DFT results

Within B3LYP-D4/C-PCM, the second transition state in the aqueous cleavage of the Si-As bond of SiH2(OH)-AsH2 (a cluster model of arsenic-doped silicon) by HF2⁻ with NH4⁺ (3 further explicit waters, etchant at 1 mol/L, its parts already together, associative path; at this point: Si-As breaks and H transfer) is found to have a Si-As distance (bond to the leaving group) of 2.848 Å and a magnitude of the imaginary frequency of 427 cm-1.